Within DFT-r2SCAN, Ni5Be4Si2 (P-3m1) is found to have a resistivity at 300 K of a square wire 8 nm wide in r2SCAN of 22.1 μΩ cm.
Within DFT-HSE06, tetragonal Rb2CdSnTe4 (I-42m) is found to have a calculated least direct gap of 1.83 eV and a calculated band gap with spin-orbit coupling of 1.27 eV.
Ca2CuTeO6 (P-1) was studied in r2SCAN+U, where its bulk modulus equals 126 GPa.
tetragonal Zr10Rh9CuSn2Bi8 (P-4) (temperature: 900, bands: hse06, carriers: electrons, doping: 19) was studied in strained cells' levels (r2SCAN, without spin-orbit coupling), where its electrons' deformation potential equals 0.7 eV.
Within r2SCAN+rVV10, monoclinic Cs2SnTe3 (P21/c) is found to have a bulk modulus of 11 GPa.
Within DFT-HSE06, Y3SbTe6 (C2/m) is found to have a calculated band gap of 1.76 eV.
tetragonal Li2Nb2Rh2TlIn (P-4m2) was studied in DFT-HSE06, where its calculated least direct gap equals 1.42 eV and its calculated band gap with spin-orbit coupling equals 1.09 eV.
orthorhombic CaIrSi (Pnma) (spin-orbit: if heavy) was studied in the Boltzmann equation for a metal (on r2SCAN's electron-phonon coupling, with PBEsol's spin-orbit correction), where its phonon-limited resistivity at 300 K equals 42.04 μΩ cm, its phonon-limited resistivity at 300 K along the best direction in r2SCAN, with any correction for spin-orbit coupling equals 25.97 μΩ cm, its ratio of the highest to the lowest resistivity by direction in r2SCAN, with any correction for spin-orbit coupling equals 3.22, its mean free path of electrons at 300 K equals 5.5 nm, its Drude lifetime of the electrons at 300 K in r2SCAN, with any correction for spin-orbit coupling equals 12.7 fs and its resistivity at 300 K of a square wire 8 nm wide in r2SCAN, with any correction for spin-orbit coupling equals 36.0 μΩ cm.
trigonal CaSiTeO6 (P-31c) was studied in DFT-r2SCAN, where its volume equals 11.8 Å³/atom.
Within r2SCAN+rVV10, orthorhombic Y3As2Se (Immm) is found to have a density of 5.68 g/cm³, an energy above competing phases of -6 meV/atom, a cohesive energy of 5.61 eV/atom and a states at Fermi level of 0.25 per eV per atom.
trigonal Ti3Nb2C3N2 (P-3m1) was studied in anisotropic Eliashberg theory in r2SCAN, where its superconducting temperature by anisotropic Eliashberg theory in r2SCAN, with any correction for spin-orbit coupling equals 11.4 K.
TaVIr2Ge2 (P-4m2) was studied in r2SCAN with the gap of HSE06, with independent particles, where its film's extinction coefficient k at 365 nm equals 2.55 and its film's refractive index n at 365 nm equals 3.75.
CoNiBe3 (I4mm) was studied in DFT-r2SCAN, where its resistivity at 300 K of a square wire 8 nm wide in r2SCAN equals 23.3 μΩ cm.
Cs6Ni5O9(O2) (P-1) was studied in r2SCAN+U, where its volume equals 22.2 Å³/atom.
Within r2SCAN+rVV10, a (320) slab of orthorhombic Ga2SbAs (Pna21) is found to have a surface energy of 0.67 J/m2.
monoclinic RbSn2B7N7(PF6)F4 (Pc) was studied in DFT-HSE06, where its calculated band gap equals 4.43 eV.
Within r2SCAN+rVV10, cubic Cu3GeS4 (P-43m) is found to have a shear modulus of 11 GPa and a Young's modulus of 29 GPa.
tetragonal Sr3Ni2(CN2)N2 (P-4m2) (double counting: following, bands: r2scan, kelvin: 600, wavelength: 5000) was studied in r2SCAN+DMFT at 600 K with no U on the anions, paramagnetic, from the conductivity under 0.5 eV, where its plasma energy of the conductivity under 0.5 eV by DMFT equals 2.85 eV.
Ca2FeOsO6 (P21/m) was studied in r2SCAN+U, where its largest atomic moment equals 3.89 μB, its magnetisation equals 0.00 T and its lead of parallel spins over the best other order equals -169 meV per magnetic atom.
Within r2SCAN+rVV10, tetragonal HgZnSn2P4 (I-42m) is found to have a volume of 23.6 Å³/atom.
Within r2SCAN+rVV10, KGaTe2 (C2/c) is found to have a shear modulus of 5 GPa and a Young's modulus of 14 GPa.
The (100) surface of Cs2BrCl5 (P21/m) was studied in DFT-r2SCAN, where its surface energy equals 0.11 J/m2.
hexagonal KGeSb (P63mc) was studied in r2SCAN+rVV10, where its energy of formation equals -0.33 eV/atom.
Within Boltzmann equation in r2SCAN+rVV10, KGaAl2SnP4 (R3m) is found to have a share of the lattice thermal conductivity that is tunnelling between modes at 300 K by the Boltzmann equation in r2SCAN of 0.73 %, a ratio of the lattice thermal conductivity in r2SCAN with dispersion forces at 300 K in the best direction to that in the worst of 6.3, a lattice thermal conductivity in r2SCAN with dispersion forces at 300 K in the worst direction of 2.18 W/(m K), a mean width of the phonons, as a share of their frequency, in r2SCAN with dispersion forces at 300 K of 0.6 % and a mean lattice thermal conductivity at 300 K by the Boltzmann equation in r2SCAN of 9.89 W/(m K).
Within DFT-r2SCAN, CdMn3SeS3 (P3m1) is found to have a net moment of 0.00 μB/atom.
rhombohedral PtSnTe2Cl2 (R-3m) was studied in r2SCAN+rVV10, where its bulk modulus equals 27 GPa.
Within DFT-r2SCAN, a (010) slab of monoclinic MgGa6Al5Nb3O24 (Cm) is found to have a surface energy of 1.59 J/m2.
monoclinic Sn3Te2Se (Cm) was studied in Boltzmann equation in r2SCAN+rVV10, where its share of the lattice thermal conductivity that is tunnelling between modes at 300 K by the Boltzmann equation in r2SCAN equals 24.64 %, its ratio of the best direction's lattice thermal conductivity to the worst's at 300 K by the Boltzmann equation in r2SCAN equals 1.18, its lattice thermal conductivity in its worst direction at 300 K by the Boltzmann equation in r2SCAN equals 1.17 W/(m K), its mean width of the phonons, as a share of their frequency, at 300 K by the Boltzmann equation in r2SCAN equals 4.79 % and its mean lattice thermal conductivity at 300 K by the Boltzmann equation in r2SCAN equals 1.28 W/(m K).
Within DFT-r2SCAN, a (100) slab of orthorhombic Zn2AlO2N (Cmc21) is found to have a surface energy of 0.97 J/m2.
Within DD-r2SCANH with spin-orbit coupling, monoclinic TlIn2P3S12 (C2) is found to have a calculated band gap of 3.05 eV.
Within DFT-r2SCAN, Cs2RbGaOS2 (P21/c) is found to have a volume of 30.2 Å³/atom.
Within DFT-r2SCAN, Mg2Si5O12 (P2/c) (remark: without LO-TO splitting) is found to have a top optical phonon of 1196 cm-1.